KNaLi<sub>2</sub>Be<sub>4</sub>Sb<sub>3</sub>P in Cm by PET-OMAD-S (machine-learned potential) (remark: doubtful: the cell and its end members may not have kept one structure) -> energy of mixing from KNaLi2Be4P4 and KNaLi2Be4Sb4 in the C2/m structure 16.90 meV/atom
KNaLi<sub>2</sub>Be<sub>4</sub>SbP<sub>3</sub> in Cm by r²SCAN (remark: doubtful: the cell and its end members may not have kept one structure) -> energy of mixing from KNaLi2Be4P4 and KNaLi2Be4Sb4 in the C2/m structure 43.53 meV/atom